DFT results

With DFT-PBEsol, we obtain for a (1 0 0)-oriented surface of MgAg$_2$Cu (space group #139) (thickness t = 4.0 Å) (remark: doubtful) a density of states within about 0.2 eV of the Fermi level of 0.479 states/eV per atom.
Calculations on a neutral Te vacancy in a sheet of ZrSeTe (36-atom simulation cell) with DFT (LDA) yield a work function of 5.04 eV.